Calculated properties

With ωB97M-V without VV10//ωB97X-D3(BJ), we obtain for gaseous IrO(OH)2 (name: dihydroxooxoiridium) a μ of 1.67 D.

With ωB97X-D3(BJ), we obtain for gaseous BHCl2 a dipole moment μ of 0.52 D.